With rev-vdW-DF2, we obtain for an ordered monolayer of the thiol C8H18S (R-SH → RS* + ½ H2, R = octyl) on clean copper (100) surface (1-molecule cell, 3.94 molecules/nm²) (remark: not checked against measurements) a work function of the surface without the monolayer of 4.82 eV.